First-principles data

Formula & Symmetry & Functional & Formation energy per atom [eV atom⁻¹] \\
\hline
SrMn4Sb12 & Im-3 & DFT (r2SCAN) & -0.19 \\